Crystal & Space group & Case & Functional & Mean electron velocity over the first 50 nm of travel (E = 100 kV/cm, T = 600 K) [10⁷ cm/s] & Monte Carlo electron mobility along the field at 600 K [cm²/Vs] \\
\hline
wurtzite MgS & P63mc & bands: hse06, direction: fastest, kelvin: 600, field: 100, length: 50 & ensemble Monte Carlo (on r²SCAN's valleys corrected by HSE06) & 0.68 & 79 \\